DFT results

rev-vdW-DF2 gives the step Ru(acac)2(CO)2* → Ru(acac)2(CO)* + CO* on the (10-15) face of ruthenium precovered by 10.6 B atoms per nm² (1.69 nm² cell, acac: acetylacetonate) (remark: the surface itself rearranges; the search may have missed a lower arrangement of the layer; DFT didn't follow the whole path) a Ru-C bond length in the transition state (breaking bond) of 1.88 Å, a ν_imag of the transition state (magnitude, slab frozen) of 67 1/cm, a net QTAIM charge on the adsorbate in the transition state of -0.44 e and a ZPE difference between transition state and initial state of -0.06 eV.